HSE06 hybrid DFT predicts that the (100) surface of NbRuAu (space group Cmcm) (t_film = 6.1 Å) has a density of states within about 0.2 eV of the Fermi level of 0.579 states/eV per atom.
r2SCAN+SOC predicts that the (10-10) surface of Hf3Au2CuAl3 (space group P-62m) (t_film = 17.5 Å) has a density of states within about 0.2 eV of the Fermi level of 0.470 states/eV per atom.
DFT (PBEsol) gives VAu3 (space group P4/nmm) a density of states within about 0.2 eV of the Fermi level of 0.722 states/eV per atom.
DFT-LDA predicts that Ni3InBi (space group P-6m2) has a density of states within about 0.2 eV of the Fermi level of 0.650 states/eV per atom.
HSE12 predicts that the (110) surface of V3GaC (space group Cmcm) (11.3 Å film) has a density of states within about 0.2 eV of the Fermi level of 0.272 states/eV per atom.
optB88-vdW gives the (100) surface of Sc2Pt2Ga (space group Immm) (t_film = 4.2 Å) a density of states within about 0.2 eV of the Fermi level of 0.824 states/eV per atom.
DFT-LDA predicts that the (11-20) surface of WC-type ZrSe (t_film = 15.9 Å) has a density of states within about 0.2 eV of the Fermi level of 0.600 states/eV per atom.
HISS predicts that the (100) surface of Ti7Rh (space group Immm) (7.7 Å film) has a density of states within about 0.2 eV of the Fermi level of 0.588 states/eV per atom.
DFT (PBEsol) gives the (100) surface of Sn5Se5S (space group C2/m) (t_film = 18.3 Å) a density of states within about 0.2 eV of the Fermi level of 0.456 states/eV per atom.
DFT (PBEsol) gives Sc2Ir3Zn (space group P-3m1) a density of states within about 0.2 eV of the Fermi level of 0.318 states/eV per atom, a shear modulus (Hill average) of 78.38 GPa, a Young's modulus (Hill average) of 207.3 GPa, an elastic constant C11 of 314.5 GPa, an elastic constant C12 of 141.8 GPa and an elastic constant C13 of 128.0 GPa.
HSE06 hybrid DFT predicts that the (110) surface of ScIrGa2 (space group Cmcm) (11.5 Å film) has a density of states within about 0.2 eV of the Fermi level of 0.391 states/eV per atom.
DFT-LDA gives the (100) surface of BaAuNiSn2 (space group P4/nmm) (9.4 Å film) (remark: doubtful) a density of states within about 0.2 eV of the Fermi level of 0.733 states/eV per atom.
HSE12 predicts that magnesium germanide (space group P-62m) has a density of states within about 0.2 eV of the Fermi level of 0.134 states/eV per atom.
DFT (PBEsol) predicts that Au5Zn4Ge (space group P4/mmm) has a density of states within about 0.2 eV of the Fermi level of 0.238 states/eV per atom.
DFT (PBEsol) gives the (010) surface of MgLa2RhO6 (space group P21/c) (t_film = 5.6 Å) a density of states within about 0.2 eV of the Fermi level of 0.467 states/eV per atom, a spin polarisation near the Fermi level of -86.31 % and a largest spin moment on one atom of 0.459 μB.
HSE06 hybrid DFT gives the (001) surface of AgIn4 (space group I4/m) (t_film = 4.9 Å) (remark: doubtful) a density of states within about 0.2 eV of the Fermi level of 0.594 states/eV per atom.
DFT (PBEsol) predicts that the (10-11) surface of hcp Ru (space group P63/mmc) (8.2 Å film) has a density of states within about 0.2 eV of the Fermi level of 1.125 states/eV per atom.
DFT (PBEsol) gives the (100) surface of RuIn3 (space group Pnma) (t_film = 7.3 Å) a density of states within about 0.2 eV of the Fermi level of 0.536 states/eV per atom.
DFT-LDA predicts that VCr (space group Fd-3m) has a density of states within about 0.2 eV of the Fermi level of 0.930 states/eV per atom and a mean Fermi velocity of 4.630 10⁵ m/s.
SG4 predicts that the (001) surface of UMoC2 (space group Pnma) (5.5 Å film) has a density of states within about 0.2 eV of the Fermi level of 1.252 states/eV per atom.
AM05 gives a (100) film of InGa3 (about 8 Å thick ({110} on the underlying tetragonal axes)) a density of states within about 0.2 eV of the Fermi level of 0.391 states/eV per atom.
r2SCAN meta-GGA gives NbWMo2 (space group F-43m) a density of states within about 0.2 eV of the Fermi level of 0.416 states/eV per atom and a mean Fermi velocity of 7.528 10⁵ m/s.
HSE06 hybrid DFT gives the (100) surface of LaCo2Ga5 (space group Immm) (t_film = 4.0 Å) a density of states within about 0.2 eV of the Fermi level of 0.447 states/eV per atom.
DFT (PBEsol) gives the (11-20) surface of MgYRh4Sb2 (space group R-3m) (t_film = 11.1 Å) a density of states within about 0.2 eV of the Fermi level of 0.612 states/eV per atom.
WC predicts that the (11-20) surface of RuCoCu2Al6 (space group P3m1) (t_film = 8.2 Å) has a density of states within about 0.2 eV of the Fermi level of 0.479 states/eV per atom.
SG4 predicts that the (010) surface of Zr2IrP (space group P21/m) (t_film = 7.6 Å) has a density of states within about 0.2 eV of the Fermi level of 0.727 states/eV per atom.
DFT (PBEsol) gives Y4N3 (space group R-3m) a density of states within about 0.2 eV of the Fermi level of 0.223 states/eV per atom.
DFT-LDA gives the (100) surface of Sc3SiSe (space group P21/m) (t_film = 14.9 Å) a density of states within about 0.2 eV of the Fermi level of 1.153 states/eV per atom.
vdW-DF2 gives the (100) surface of ZrTiZnGa (space group I-4m2) (6.2 Å film) a density of states within about 0.2 eV of the Fermi level of 1.198 states/eV per atom.
r2SCAN meta-GGA predicts that the (010) surface of Ba2In (space group Pnma) (t_film = 8.8 Å) has a density of states within about 0.2 eV of the Fermi level of 1.132 states/eV per atom.
r2SCAN+rVV10 gives ScNbC2 (space group P63/mmc) a density of states within about 0.2 eV of the Fermi level of 0.170 states/eV per atom.
HSE06 hybrid DFT predicts that the (10-10) surface of Au5CuSn6 (space group P-31m) (6.4 Å film) has a density of states within about 0.2 eV of the Fermi level of 0.478 states/eV per atom.